r2SCAN gives orthorhombic Sn₂Pd₄Si₃ [Amm2, No. 38] an E_f of -0.20 eV per atom.